Simulation summary

(11-20)-oriented CoCu2 surface (P-6m2, no. 187), 3.7 Å thick by GGA-PBEsol -> computed band gap 0.00 eV
LaAlTaNbO8 (P2, no. 3) by HSE06 -> computed band gap 5.11 eV
(110)-oriented Hf2InB2 surface (Cmmm, no. 65), 6.1 Å thick by HSE06 -> computed band gap 0.00 eV
WMoSSe3 (P2/m, no. 10) by HISS -> computed band gap 1.48 eV
(100)-oriented CaNi2Ga2 surface (P4/nmm, no. 129), 4.1 Å thick by r²SCAN -> computed band gap 0.00 eV
(010)-oriented La3RuSn surface (P21/m, no. 11), 7.2 Å thick by HSE06 -> computed band gap 0.00 eV
LaRuIrAs2 (I-4m2) by HSE06 -> computed band gap 0.00 eV
(100)-oriented LuMn2Ge2 surface (I4/mmm, no. 139), 7.7 Å thick by GGA-PBEsol -> computed band gap 0.00 eV